Simulation summary

At the r²SCAN+rVV10 level, Pt3 Te2 (space group Cmcm) shows a G of 17 GPa and an elastic modulus (E) of 50 GPa.
According to G0W0 with spin-orbit coupling, In1 P1 S1 Zn1 (space group R3m) has a calculated band gap E_g of 1.82 eV.
At the DFT (r2SCAN) level, stannite Cu2CdSnS4 shows a r2SCAN electron-phonon coupling constant λ at a doping of 0.1 holes per atom of 0.18, a r2SCAN ω_ln for hole doping of 0.1 per atom of 13.3 meV, a r2SCAN superconducting transition temperature from anisotropic theory with 0.1 holes per atom of 0.0 K and a superconducting critical temperature T_c at a hole concentration of 0.1 per atom in r2SCAN of 0.0 K.
At the DFT (r2SCAN) level, CrTiVTe4 (space group Cm) shows a volume-normalized absorption cross-section of a small spherical particle in water, averaged over λ = 400–700 nm of 11.3 μm² per μm³.